Computed values

At the PBEsol level, the (10-10) surface of YScN2 in R-3m (4.8 Å film) shows a surface energy of 3.01 J/m^2.